Calculated properties

ScMn4Al8 (space group I4/mmm) / PBEsol / D(E) averaged from about 0.4 eV below to about 0.4 eV above EF 0.660 states/eV per atom
Sn6ZnS7 (space group I-4m2) / LDA / D(E) averaged from about 0.4 eV below to about 0.4 eV above EF 0.306 states/eV per atom
La2Ru6InSi3 (space group Pmm2, #25), +1.5% uniaxial strain parallel to [001] / RPBE / D(E) averaged from about 0.4 eV below to about 0.4 eV above EF 0.807 states/eV per atom
Ti3Ta2Nb2N7 (space group R3m, #160), at 12 GPa / rSCAN / D(E) averaged from about 0.4 eV below to about 0.4 eV above EF 0.390 states/eV per atom
TaVS5 (space group Pmm2), at 6 GPa / LDA / D(E) averaged from about 0.4 eV below to about 0.4 eV above EF 0.584 states/eV per atom / largest local spin magnetic moment μ_spin 0.000 μB
Hf3NbS8 (space group P2/m), +3% uniaxial strain along [010] / PBE (remark: doubtful) / D(E) averaged from about 0.4 eV below to about 0.4 eV above EF 0.268 states/eV per atom
ZrMoPt4Si6 (space group Pm, #6), -0.75% uniaxial strain parallel to [001] / PBEsol / D(E) averaged from about 0.4 eV below to about 0.4 eV above EF 0.282 states/eV per atom / strain energy 0.569 meV atom⁻¹ / uniaxial stress (+ tensile, − compressive) -1.609 GPa
MnMoN2 (space group P-6m2, #187), at 12 GPa / r²SCAN / D(E) averaged from about 0.4 eV below to about 0.4 eV above EF 0.415 states/eV per atom / largest local spin magnetic moment μ_spin 2.820 μB
Pb3ZrNb2O9 (space group P4/mmm), +2% biaxial strain in the (001) plane / r²SCAN / D(E) averaged from about 0.4 eV below to about 0.4 eV above EF 0.308 states/eV per atom / average of the two in-plane principal stresses (tension taken as positive) 6.824 GPa
Zr4Cr3N7 (space group C2/m, #12), -2% uniaxial strain parallel to [100] / PBEsol / D(E) averaged from about 0.4 eV below to about 0.4 eV above EF 0.346 states/eV per atom / spin polarization near the Fermi level -3.18 % / largest local spin magnetic moment μ_spin 2.515 μB / strain energy 5.586 meV atom⁻¹ / uniaxial stress (+ tensile, − compressive) -8.393 GPa
HfZr6TiN8 (space group P2/m, #10) / r²SCAN / D(E) averaged from about 0.4 eV below to about 0.4 eV above EF 0.330 states/eV per atom
Hf4Ti3N7 (space group C2/m, #12), +1% uniaxial strain parallel to [010] / SCAN / D(E) averaged from about 0.4 eV below to about 0.4 eV above EF 0.371 states/eV per atom
ZrMo7Si8 (space group Pmmm, #47), using the ZrTi7Si8 cell parameters / PBEsol / D(E) averaged from about 0.4 eV below to about 0.4 eV above EF 0.759 states/eV per atom
cobalt diantimonide (CoSb2) (space group Pa-3, #205) / r²SCAN / D(E) averaged from about 0.4 eV below to about 0.4 eV above EF 0.814 states/eV per atom
MoAl12 (space group Im-3, #204), applied [110]–[001] shear of +2.25% / PBE / D(E) averaged from about 0.4 eV below to about 0.4 eV above EF 0.318 states/eV per atom
MoCo (space group R-3m, #166), under biaxial strain of +1.5% in the (0001) plane / WC / D(E) averaged from about 0.4 eV below to about 0.4 eV above EF 1.187 states/eV per atom / largest local spin magnetic moment μ_spin 0.930 μB